Calculated properties

Task: estimate the rev-vdW-DF2 result for the reaction Ir(acac)(CO)2(g) + [Al(N(CH3)2)3]2(g) → IrAl(s) + Al(N(CH3)2)2(acac)(g) + 2 HN(CH3)2(g) + 2 CH3NCH2(g) + 2 CO(g) (acac: acetylacetonate) (remark: this method missed its lab check, putting depositions too far uphill).
Answer: reaction energy from total electronic energies 2.66 eV, Gibbs reaction energy at 200 °C, all gases at 1 bar each -1.63 eV, Gibbs reaction energy at 300 °C, all gases at 1 bar each -2.45 eV and Gibbs reaction energy at 400 °C, all gases at 1 bar each -3.26 eV

Task: estimate the optB88-vdW//rev-vdW-DF2 result for the reaction 3 Rh(Me-amd)(CO)2(g) + 4 SiH4(g) → Rh3Si4(s) + 9/4 HMe-amd(g) + 3/4 CH3NCCH2(g) + 3/4 HCN(g) + 6 CO(g) + 8 H2(g) (HMe-amd: N,N'-dimethylacetamidine, Me-amd: N,N'-dimethylacetamidinate) (remark: this method missed its lab check, putting depositions too far uphill).
Answer: reaction energy from total electronic energies 0.41 eV, Gibbs reaction energy at 200 °C, all gases at 1 bar each -6.65 eV, Gibbs reaction energy at 300 °C, all gases at 1 bar each -7.98 eV and Gibbs reaction energy at 400 °C, all gases at 1 bar each -9.32 eV

Task: estimate the RPBE//rev-vdW-DF2 result for the reaction Ir(EtCp)(cod)(g) + 81/2 H2O2(g) → Ir(s) + 15 CO2(g) + 51 H2O(g) (cod: 1,5-cyclooctadiene) (remark: this method missed its lab check, putting depositions too far uphill).
Answer: reaction energy from total electronic energies -128.81 eV, Gibbs reaction energy at 200 °C, all gases at 1 bar each -145.81 eV, Gibbs reaction energy at 300 °C, all gases at 1 bar each -149.16 eV and Gibbs reaction energy at 400 °C, all gases at 1 bar each -152.43 eV

Q: What does rev-vdW-DF2 give for the reaction Rh(hfac)(CO)2(g) + 7/2 N2O(g) → Rh(s) + 5/2 CF2O(g) + 1/2 CO2(g) + 4 CO(g) + 7/2 N2(g) + HF(g) (hfac: hexafluoroacetylacetonate) (remark: this method missed its lab check, putting depositions too far uphill)?
A: The reaction energy from total electronic energies is -4.65 eV, the Gibbs reaction energy at 200 °C, all gases at 1 bar each is -10.45 eV, the Gibbs reaction energy at 300 °C, all gases at 1 bar each is -11.55 eV and the Gibbs reaction energy at 400 °C, all gases at 1 bar each is -12.64 eV.

Task: estimate the optB88-vdW//rev-vdW-DF2 result for the reaction TaI5(g) + 7/3 [AlI3]2(g) + 7 H2(g) → Al3Ta(s) + 5/3 AlI3(g) + 14 HI(g) (remark: this method missed its lab check, putting depositions too far uphill).
Answer: reaction energy from total electronic energies 13.70 eV, Gibbs reaction energy at 200 °C, all gases at 1 bar each 9.33 eV, Gibbs reaction energy at 300 °C, all gases at 1 bar each 8.53 eV and Gibbs reaction energy at 400 °C, all gases at 1 bar each 7.75 eV

Q: What does optB88-vdW//rev-vdW-DF2 give for the reaction 2 MoOF4(g) + 3 HCHO(g) → Mo(s) + MoO2F2(g) + 3 CO(g) + 6 HF(g) (remark: this method missed its lab check, putting depositions too far uphill)?
A: The reaction energy from total electronic energies is 3.62 eV, the Gibbs reaction energy at 200 °C, all gases at 1 bar each is 0.15 eV, the Gibbs reaction energy at 300 °C, all gases at 1 bar each is -0.53 eV and the Gibbs reaction energy at 400 °C, all gases at 1 bar each is -1.23 eV.

Task: estimate the r²SCAN+rVV10//rev-vdW-DF2 result for the reaction RhF6(g) + 5/2 SiH2Cl2(g) → RhSi(s) + 3/2 SiF4(g) + 5 HCl(g) (remark: this method missed its lab check, putting depositions too far uphill).
Answer: reaction energy from total electronic energies -13.32 eV, Gibbs reaction energy at 200 °C, all gases at 1 bar each -15.05 eV, Gibbs reaction energy at 300 °C, all gases at 1 bar each -15.40 eV and Gibbs reaction energy at 400 °C, all gases at 1 bar each -15.75 eV

Q: What does r²SCAN+rVV10//rev-vdW-DF2 give for MoO2Cl2(g) + 4 SiHCl3(g) + 3 H2(g) → MoSi2(s) + 2 SiCl3OH(g) + 8 HCl(g) (remark: this method missed its lab check, putting depositions too far uphill)?
A: The reaction energy from total electronic energies is 1.65 eV, the Gibbs reaction energy at 200 °C, all gases at 1 bar each is 0.53 eV, the Gibbs reaction energy at 300 °C, all gases at 1 bar each is 0.26 eV and the Gibbs reaction energy at 400 °C, all gases at 1 bar each is -0.01 eV.

Task: estimate the optB88-vdW//rev-vdW-DF2 result for the reaction Ru(C6H6)(chd)(g) + Al(CH3)3(g) → RuAl(s) + chd(g) + 25/21 C6H6(g) + 3/14 H2(g) + 13/7 CH4(g) (chd: 1,3-cyclohexadiene) (remark: this method missed its lab check, putting depositions too far uphill).
Answer: reaction energy from total electronic energies -2.87 eV, Gibbs reaction energy at 200 °C, all gases at 1 bar each -4.04 eV, Gibbs reaction energy at 300 °C, all gases at 1 bar each -4.27 eV and Gibbs reaction energy at 400 °C, all gases at 1 bar each -4.50 eV

Q: What does rev-vdW-DF2 give for the reaction Ru(acac)3(g) + 3/2 CH3CH2OH(g) → Ru(s) + 3/2 CH3CHO(g) + 6 C2H4(g) + 3 CO2(g) (acac: acetylacetonate) (remark: this method missed its lab check, putting depositions too far uphill)?
A: The reaction energy from total electronic energies is 4.33 eV, the Gibbs reaction energy at 200 °C, all gases at 1 bar each is -2.30 eV, the Gibbs reaction energy at 300 °C, all gases at 1 bar each is -3.54 eV and the Gibbs reaction energy at 400 °C, all gases at 1 bar each is -4.76 eV.

Q: What does r²SCAN+rVV10//rev-vdW-DF2 give for the reaction 6 Al(CH3CH(CH2)CH3)3(g) + Ru(CO)4(g) → RuAl6(s) + 9 CH3CH(CH3)CH3(g) + 9 CH3C(CH2)CH3(g) + 4 CO(g) (remark: this method missed its lab check, putting depositions too far uphill)?
A: The reaction energy from total electronic energies is -0.25 eV, the Gibbs reaction energy at 200 °C, all gases at 1 bar each is -11.41 eV, the Gibbs reaction energy at 300 °C, all gases at 1 bar each is -13.59 eV and the Gibbs reaction energy at 400 °C, all gases at 1 bar each is -15.73 eV.

Task: estimate the optB88-vdW//rev-vdW-DF2 result for the reaction Ni(CH2CHCH2)2(g) + AlI3(g) → NiAl(s) + 3 C2H2(g) + 1/2 H2(g) + 3 HI(g) (remark: this method missed its lab check, putting depositions too far uphill).
Answer: reaction energy from total electronic energies 7.66 eV, Gibbs reaction energy at 200 °C, all gases at 1 bar each 3.93 eV, Gibbs reaction energy at 300 °C, all gases at 1 bar each 3.28 eV and Gibbs reaction energy at 400 °C, all gases at 1 bar each 2.63 eV